Computed values

formula, space group, system, theory, remark, result
rhombohedral PbAt2, R-3m, "2D sheet, 1 layer", LDA, -, effective mass of electrons 0.19 m0
BaMnRhP2, I-4m2, "(100) surface, 7.8 Å film", SOGGA, doubtful: it includes the strain energy of another functional's geometry, surface energy γ 1.4 J m⁻²
Y3Zn2Si4, C2/m, "(110) surface, 11.3 Å film", r2SCAN+D3(BJ), -, work function φ 3.6 eV
orthorhombic yttrium nickelate(100) surface, -, 8.2 Å film, r2SCAN, -, largest local magnetic moment (spin contribution) 0.963 μ_B
Ta2CrS5Se, Cm, -, rVV10, -, bulk elastic modulus 48 GPa
triclinic Ti2CaO5, P-1, -, PBEsol, -, lattice parameter along the a axis 5.412 Å; lattice parameter b 5.773 Å; lattice parameter c 7.136 Å; D_calc 3.683 g/cm³; ⟨dNN⟩ 1.891 Å; mean Ti–neighbor distance (4 nearest neighbors) 1.877 Å
Nb5In, P4/mmm, "(101) surface, 9.6 Å film", PBEsol, -, electronic DOS in a window of about ±0.2 eV centered on the Fermi energy 0.845 states/eV per atom
monoclinic PtTaS2Se2, Cm, "2D sheet, 2 layers", HSE06+D3(BJ), -, electronic DOS in a window of about ±0.2 eV centered on the Fermi energy 0.496 states/eV per atom
orthorhombic SnPd5Mg6(010) surface, Immm, 10.0 Å film, HSE06, -, computed energy gap 0.0 eV
rhombohedral Al9Y2Ca, R-3m, -, HSE06, -, electronic DOS in a window of about ±0.4 eV centered on the Fermi energy 0.373 states/eV per atom
rhombohedral Bi4Pd4TeSe3, R3, -, PET-MAD-S 1.6 (machine-learned potential), -, formation energy -0.4 eV atom⁻¹
monoclinic VZrSe4, P2/m, "2D sheet, 1 layer", HISS, -, computed energy gap 0.0 eV
MnCu2TeO6, R3, "neutral Cu vacancy (3-fold site), 40-atom cell", N12, -, computed highest occupied to lowest unoccupied eigenvalue gap 0.000 eV
hexagonal BiCuCa, P6_3mc, -, r2SCAN, doubtful: it relaxed to a cell whose proportions differ from the given one's by over 8%, C33 39.43 GPa; C44 26.82 GPa; Hill-averaged Poisson ratio 0.213; polycrystalline longitudinal sound velocity 3.453 km s⁻¹; transverse sound velocity vt of the polycrystalline aggregate 2.085 km s⁻¹; Debye temperature (elastic) 235.3 K
orthorhombic Ag3Au4(110) surface, Immm, 11.7 Å film, r2SCAN+SOC, -, computed energy gap 0.0 eV
Cr3Si-type Nb3Si, -, "Re on the Nb site (Re_Nb), 1 in 24", SCAN+rVV10, -, electronic DOS in a window of about ±0.4 eV centered on the Fermi energy 0.930 states/eV per atom
tetragonal Al3CuRu, I4mm, "Fe on the Ru site (Fe_Ru), 1 in 5", PBEsol, -, electronic DOS in a window of about ±0.4 eV centered on the Fermi energy 0.347 states/eV per atom; spin polarization around the Fermi energy 4.16 %; total spin magnetic moment of the cell 0.191 μ_B; largest local magnetic moment (spin contribution) 0.184 μ_B
monoclinic AuCa2Ge2, C2/m, -, LDA, -, electronic DOS in a window of about ±0.4 eV centered on the Fermi energy 0.311 states/eV per atom
MgCd4Se5, -, "(010) film, about 9 Å thick ({110} on the underlying cubic axes), with Te for the outermost Se", HSE06, -, "computed direct gap Eg,dir 2.247 eV"
rhombohedral NbTaCr2C4, R-3m, -, PBEsol, -, C13 178.5 GPa; C33 502.3 GPa; C44 228.4 GPa; largest local magnetic moment (spin contribution) 1.526 μ_B; Hill-averaged Poisson ratio 0.238; polycrystalline longitudinal sound velocity 7.654 km s⁻¹
rhombohedral OsCoF6(11-20) surface, R-3, 13.0 Å film, PBEsol, -, largest local magnetic moment (spin contribution) 2.601 μ_B
rhombohedral CrAgRb2Cl6, R-3, -, r2SCAN, -, largest local magnetic moment (spin contribution) 2.853 μ_B
orthorhombic Au4WMo, Amm2, -, MACE-MPA-0 (machine-learned potential), -, enthalpy of mixing ΔH_mix from the Cmcm end members MoAu2 and WAu2 -5.363 meV per atom
orthorhombic RbFr4Br5(010) surface, Immm, 14.5 Å film, HSE06, -, ionization potential 6.3 eV